Simulation summary

CeMgNi4 [F-43m], Ce and Mg on each other's sites, charge: 0 by r2SCAN -> close anti-site pair energy 1.02 eV
Mn2HfS4 [P4122], Hf and Mn on each other's sites, charge: 0 by r2SCAN -> close anti-site pair energy 0.31 eV
In4As3P [P-43m], As_In–In_As double antisite, charge: 0 by r²SCAN+rVV10 -> close anti-site pair energy 3.01 eV
Ruddlesden–Popper Sr4Ru3O10 [Cmce], Ru_Sr–Sr_Ru double antisite, charge: 0 by r2SCAN (remark: ends as another defect, in which an exchanged atom lies far from the site that it was given) -> close anti-site pair energy 4.65 eV
BaSb2F12 [P-1], Ba_Sb–Sb_Ba double antisite, charge: 0 by r²SCAN+rVV10 (remark: ends as another defect, in which an exchanged atom lies far from the site that it was given) -> close anti-site pair energy 8.64 eV
Sc2InS [R-3m], In_Sc–Sc_In double antisite, charge: 0 by r2SCAN -> close anti-site pair energy 3.45 eV
Mo2SeS3 [P3m1], S_Se–Se_S double antisite, charge: 0 by r²SCAN+rVV10 -> close anti-site pair energy -0.11 eV
Mg7NiO8 [P4/mmm], Mg and Ni on each other's sites, charge: 0 by r²SCAN+U -> close anti-site pair energy 0.05 eV
BiTeO4 [C2], Bi and Te on each other's sites, charge: 0 by r2SCAN -> close anti-site pair energy -0.19 eV
LaAl3(BO3)4 [R32], Al_B–B_Al double antisite, charge: 0 by r2SCAN (remark: ends as another defect, in which an exchanged atom lies far from the site that it was given) -> close anti-site pair energy 3.00 eV
ScTaO4 [Pnc2], Sc_Ta–Ta_Sc double antisite, charge: 0 by r2SCAN -> close anti-site pair energy 0.50 eV
YRh2B2C [I4/mmm], B_Rh–Rh_B double antisite, charge: 0 by r2SCAN -> close anti-site pair energy 4.02 eV
gadolinium gallium garnet (Gd3Ga5O12), Ga_Gd–Gd_Ga double antisite, charge: 0 by r2SCAN -> close anti-site pair energy 2.94 eV
MnCu7 [Fm-3m], Cu_Mn–Mn_Cu double antisite, charge: 0 by r2SCAN -> close anti-site pair energy -0.23 eV
Heusler Pd2ZrAl, Al_Zr–Zr_Al double antisite, charge: 0 by r2SCAN -> close anti-site pair energy 1.00 eV
YNiIn2 [Cmcm], In_Ni–Ni_In double antisite, charge: 0 by r2SCAN -> close anti-site pair energy 1.40 eV
La3ScO6 [Cmc21], La_Sc–Sc_La double antisite, charge: 0 by r2SCAN -> close anti-site pair energy 1.35 eV
Cu3Ti-type Cu3Sn, Cu_Sn–Sn_Cu double antisite, charge: 0 by r2SCAN -> close anti-site pair energy 1.11 eV
Bi12GeO20 [I23], Bi_Ge–Ge_Bi double antisite, charge: 0 by r2SCAN -> close anti-site pair energy 1.80 eV
La2ZnRhO6 [P21/c], Rh and Zn on each other's sites, charge: 0 by r2SCAN -> close anti-site pair energy 0.67 eV
Ba2Sc2(B2O5)(BO3)2 [C2/c], B_Sc–Sc_B double antisite, charge: 0 by r2SCAN (remark: ends as another defect, in which an exchanged atom lies far from the site that it was given) -> close anti-site pair energy 2.86 eV
Ta2NbRh9 [P4/mmm], Nb_Ta–Ta_Nb double antisite, charge: 0 by r2SCAN -> close anti-site pair energy 0.01 eV
BiMg2O2(PO4) [Cmcm], Bi_Mg–Mg_Bi double antisite, charge: 0 by r2SCAN -> close anti-site pair energy 2.18 eV
NiTi3S6 [P-31c], Ni_Ti–Ti_Ni double antisite, charge: 0 by r2SCAN -> close anti-site pair energy 0.96 eV